Mg8Ni2Pt (space group C2/m); r2SCAN meta-GGA; Drude plasma frequency 5.58 eV; r.m.s. Fermi speed 7.39 ×10⁵ m/s; λ × ρ0 12.3 ×10⁻¹⁶ Ω m²; smallest principal plasma frequency 4.87 eV; max. plasma freq. 5.92 eV; figure of merit ρλ along the optimal transport axis 10.9 ×10⁻¹⁶ Ω m²
TaTe5 (space group Cmcm); r²SCAN+rVV10; Drude plasma frequency 3.32 eV; r.m.s. Fermi speed 5.43 ×10⁵ m/s; λ × ρ0 30.8 ×10⁻¹⁶ Ω m²; smallest principal plasma frequency 0.76 eV; max. plasma freq. 4.48 eV; figure of merit ρλ along the optimal transport axis 20.1 ×10⁻¹⁶ Ω m²
Rh2FeAl (space group Fm-3m); r2SCAN meta-GGA; Drude plasma frequency 4.49 eV; r.m.s. Fermi speed 3.08 ×10⁵ m/s; λ × ρ0 14.5 ×10⁻¹⁶ Ω m²; transport spin polarisation 82 %
Ti6FeP2 (space group P-62m); r2SCAN meta-GGA; Drude plasma frequency 1.65 eV; r.m.s. Fermi speed 1.56 ×10⁵ m/s; λ × ρ0 32.3 ×10⁻¹⁶ Ω m²; smallest principal plasma frequency 1.24 eV; max. plasma freq. 2.25 eV; figure of merit ρλ along the optimal transport axis 19.4 ×10⁻¹⁶ Ω m²
Sc3Ru (space group Cmcm); r2SCAN meta-GGA; Drude plasma frequency 2.35 eV; r.m.s. Fermi speed 2.21 ×10⁵ m/s; λ × ρ0 21.1 ×10⁻¹⁶ Ω m²; smallest principal plasma frequency 1.85 eV; max. plasma freq. 2.84 eV; figure of merit ρλ along the optimal transport axis 14.9 ×10⁻¹⁶ Ω m²
vanadium hemicarbide (V2C) (space group Pbcn); r2SCAN meta-GGA; Drude plasma frequency 2.50 eV; r.m.s. Fermi speed 2.37 ×10⁵ m/s; λ × ρ0 19.8 ×10⁻¹⁶ Ω m²; smallest principal plasma frequency 2.06 eV; max. plasma freq. 2.75 eV; figure of merit ρλ along the optimal transport axis 17.1 ×10⁻¹⁶ Ω m²
Ni8As2P (space group Immm); r2SCAN meta-GGA; Drude plasma frequency 2.81 eV; r.m.s. Fermi speed 2.36 ×10⁵ m/s; λ × ρ0 16.6 ×10⁻¹⁶ Ω m²; smallest principal plasma frequency 2.30 eV; max. plasma freq. 3.08 eV; figure of merit ρλ along the optimal transport axis 14.4 ×10⁻¹⁶ Ω m²
ordered Zr0.25Ti0.75Fe (space group P4/mmm); r2SCAN meta-GGA; Drude plasma frequency 5.29 eV; r.m.s. Fermi speed 5.01 ×10⁵ m/s; λ × ρ0 9.48 ×10⁻¹⁶ Ω m²; smallest principal plasma frequency 5.27 eV; max. plasma freq. 5.30 eV; figure of merit ρλ along the optimal transport axis 9.44 ×10⁻¹⁶ Ω m²